{"formula": "NaSr2LaS4", "sg": "P2/m", "case": "neutral V_Sr defect (site 1 of 2), 32-atom cell, chemical potentials of the pure elements", "xc": "GGA-PBEsol", "formation enthalpy [eV]": 7.01}
{"formula": "Cu7In", "sg": "Fm-3m", "case": "neutral V_Cu defect (next to 12 Cu), supercell of 32 atoms, under indium-rich conditions", "xc": "vdW-DF2", "formation enthalpy [eV]": 0.65}